formula	space group	method	enthalpy of formation [eV/atom]
K<sub>2</sub>AgNbS<sub>4</sub>	Fddd	revPBE	-1.11
HfTi<sub>2</sub>VS<sub>8</sub>	P2	DFT (PBE)	-1.06